First-principles data

Within LAK on r2SCAN geometries, an O atom (bonded to 2 In and 1 Ga; 2.82 Å from the defect) at an O vacancy (charge 0; the missing O was bonded to 3 In and 1 Zn; nearest metals In at 1.5 Å, In at 2.0 Å, In at 2.4 Å, Zn at 2.5 Å and Zn at 3.1 Å) in amorphous InGaZnO4 (remark: such values missed their lab check; a learned potential made the glass) is found to have a C_Q(¹⁷O) of 3.25 MHz.